DFT results

monoclinic (P21/c) ZrO2 with Al on 12.5% of the cation sites and compensating vacancies on 3.12% of the O sites, with the dopants clustered on neighbouring sites, stress-free, Zr28Al4O62 cell by r²SCAN (remark: not checked against measurements) => mean electronic dielectric constant 4.62
P21/c monoclinic phase of Hf0.5Zr0.5O2 with La dopants on 12.5% of cation sites and Mo co-dopants on 6.25%, stress-free, one quasi-random Hf13Zr13La4Mo2O64 cell by GGA-PBEsol (remark: not checked against measurements; the monoclinic phase is strongly distorted) => mean electronic dielectric constant 5.30
monoclinic (P21/c) Hf0.25Zr0.75O2 with Si on 6.25% of the cation sites, stress-free, one quasi-random Zr23Hf7Si2O64 cell by GGA-PBEsol (remark: not checked against measurements) => mean electronic dielectric constant 5.09
tetragonal (P42/nmc) Hf0.5Zr0.5O2 with C on 3.12% of the anion sites and compensating vacancies on 3.12% of the O sites, stress-free, one quasi-random Hf16Zr16C2O60 cell by DFT-LDA (remark: not checked against measurements) => mean electronic dielectric constant 5.71
P21/c-phase Hf0.5Zr0.5O2 with 6.25% of the cation sites taken by La and 3.12% of the anion sites taken by H, stress-free, one quasi-random Hf15Zr15La2O62H2 cell by GGA-PBEsol (remark: not checked against measurements) => mean electronic dielectric constant 5.14
nitrogen-doped t-Hf0.5Zr0.5O2 (P42/nmc), anion-site dopant fraction 3.12%, compensating oxygen-vacancy fraction 1.56% of O sites, clamped to the polar phase's (111) plane at -2% biaxial strain, in its own lowest orientation, one quasi-random Hf16Zr16O61N2 cell by r²SCAN+rVV10 (remark: not checked against measurements; the tetragonal cell is distorted, and is tetragonal only on average) => mean electronic dielectric constant 5.01
polar orthorhombic (Pca21) HfO2 with Al on 3.12% of the cation sites and P on 3.12% of the cation sites, stress-free, one quasi-random Hf30AlPO64 cell by DFT-LDA (remark: not checked against measurements; a more distorted form of the stress-free polar phase is lower) => mean electronic dielectric constant 5.05
polar Pca2₁ HfO2 with cation-site La and anion-site H fractions of 3.12% and 1.56% respectively, stress-free, one quasi-random Hf31LaO63H cell by HSE (remark: not checked against measurements) => mean electronic dielectric constant 4.42
t-phase HfO2 (P42/nmc) with 12.5% Gd (cation-site basis) and 3.12% compensating O vacancies (O-site basis), clamped to the polar phase's (111) plane at 0% biaxial strain, in its own lowest orientation, one quasi-random Hf28Gd4O62 cell by GGA-PBEsol (remark: not checked against measurements; the tetragonal cell is distorted, and is tetragonal only on average) => mean electronic dielectric constant 5.06
polar orthorhombic (Pca21) Hf0.5Zr0.5O2 with Y on 12.5% of the cation sites and Mo on 6.25% of the cation sites, stress-free, one quasi-random Hf13Zr13Y4Mo2O64 cell by DFT-LDA (remark: not checked against measurements) => mean electronic dielectric constant 5.48
Pca2₁ Hf0.75Zr0.25O2 with 12.5% Y on cation sites, compensated by vacancies on 3.12% of O sites, stress-free, one quasi-random Hf21Zr7Y4O62 cell by r²SCAN (remark: not checked against measurements) => mean electronic dielectric constant 4.63